First-principles data

monoclinic HfO2 [P21/c], vanadium (V, which isn't a vacancy) on Hf's site, with the pure elements as reservoirs / rev-vdW-DF2 with HSE06 band edges (remark: not checked against measurements) / formation energy with the Fermi level at midgap 4.44 eV / most stable charge state with the Fermi level at midgap 0.00 e